Calculated properties

| Compound | Symmetry | Functional | Remark | ΔH_f [eV/atom] | expt. |
|---|---|---|---|---|---|
| Al3Hf2C4 | No. 194 | r2SCAN+SOC | doubtful: it includes the strain energy of another functional's geometry | -0.67 | - |
| Sb3GaP4 | Cm | PBE | doubtful: it includes the strain energy of another functional's geometry | 0.09 | - |
| monoclinic gallium(III) oxide | - | PBE | - | -1.84 | formation enthalpy = -1083.5 kJ/mol (298 K) |
| NiMoSi4 | No. 166 | PBEsol | - | -0.24 | - |
| Cd5Se2Te3 | Cm | PBE | - | -0.52 | - |
| HgCdSn3Se5 | No. 8 | PET-MAD-S 1.6 (machine-learned potential) | - | -0.41 | - |
| Ga12Mn12Mg5 | No. 217 | PBE | - | -0.01 | - |
| AlInO3 | No. 8 | PBEsol | - | -2.23 | - |
| BiScCaTe2Se2 | No. 10 | r2SCAN+SOC | doubtful: it includes the strain energy of another functional's geometry | -1.24 | - |
| Al3Ni2Gd | No. 191 | PBE+U | - | -0.63 | - |
| K2Na2OI2 | I4/mmm | PBEsol | - | -1.35 | - |
| ordered PbZr0.5Ti0.5O3 | No. 123 | AM05 | doubtful: it includes the strain energy of another functional's geometry | -2.43 | - |
| Hf2Al2O7 | No. 12 | LDA | doubtful: it includes the strain energy of another functional's geometry | -3.37 | - |
| TaNb3N4 | Pmmm | PBE | - | -1.03 | - |
| PbAl2ZrO6 | R32 | SCAN | doubtful: it includes the strain energy of another functional's geometry | -2.90 | - |
| SnLi2BaSe4 | No. 121 | PBE | - | -1.18 | - |
| ordered In0.4Ga0.6N | No. 160 | LDA | - | -0.62 | - |
| As2PBr | No. 156 | PET-OMat-S (machine-learned potential) | doubtful: it includes the strain energy of another functional's geometry | 0.02 | - |
| ordered Ba0.75Ca0.25 | No. 194 | PBE | - | 0.03 | - |
| GaNiTb | No. 62 | PBE | - | -0.63 | - |
| MgZnSeTe | R3m | PBEsol | - | -0.78 | - |
| Ga5YN6 | No. 164 | PET-OMAD-S (machine-learned potential) | - | -0.38 | - |
| PbHfSr2O6 | No. 83 | LDA | doubtful: it includes the strain energy of another functional's geometry | -2.84 | - |
| ordered Mg0.5Cd0.5SnO3 | No. 146 | AM05 | doubtful: it includes the strain energy of another functional's geometry | -1.73 | - |
| Ag4HfSe2S2 | P-421m | PBE | doubtful: it includes the strain energy of another functional's geometry | -0.48 | - |
| GaPdYO4 | No. 107 | PBE | - | -1.75 | - |
| In6PAs2Sb3 | No. 6 | PBEsol | - | -0.11 | - |
| SnZrSe4 | No. 65 | PET-OMat-S (machine-learned potential) | - | -0.68 | - |
| L21 AlMn2Cr | No. 225 | PBEsol | doubtful | -0.17 | - |
| ordered NiGe0.5Si0.5 | No. 4 | PBE | doubtful: it includes the strain energy of another functional's geometry | -0.24 | - |
| C15 LaPt2 | - | PET-OMAD-S (machine-learned potential) | - | -1.13 | - |
| AlBi2ScO6 | No. 146 | PBEsol | - | -2.33 | - |